Computed values

compound & space group & case & functional & result \\
\hline
brookite titanium dioxide & - & (010) surface, 9.2 Å thick & r²SCAN & nearest-neighbor distance averaged over all atoms 1.855 Å; film thickness measured between the outermost atomic centers 8.819 Å; closest atom–atom distance 1.791 Å \\
BaZnAl3 & I-4m2 & - & MS0 & electronic DOS in a window of about ±0.2 eV centered on the Fermi energy 0.331 states/eV per atom \\
Ca2CuO3 & Immm & Li substituting for Cu, 1 in 5 & r²SCAN & electronic DOS in a window of about ±0.4 eV centered on the Fermi energy 0.115 states/eV per atom \\
CsLiPbSe2 & C2/m & (110) surface, 8.6 Å film & HSE & computed minimum direct energy gap 2.724 eV \\
BaCuCrAs2 & I-4m2 & neutral Cr-on-As antisite, 25-atom cell & r²SCAN & electronic DOS in a window of about ±0.4 eV centered on the Fermi energy 0.429 states/eV per atom; spin polarization near E$_F$ 70.87 %; cell spin magnetic moment 20.35 μB; maximum site-projected spin moment 3.940 μB \\
MnSnSe$_4$ & C2/m & freestanding sheet, layer count 2 & r2SCAN+rVV10 & net magnetic moment μ 0.50 μ_B/atom \\
K$_2$NaPb$_2$Cl$_8$ & P$\bar{1}$ & - & PET-MAD-S 1.6 (machine-learned potential) & enthalpy of formation -1.63 eV atom⁻¹ \\
Th$_2$Pd$_2$In & P4/mbm & - & HSE & electronic DOS in a window of about ±0.2 eV centered on the Fermi energy 0.601 states/eV per atom \\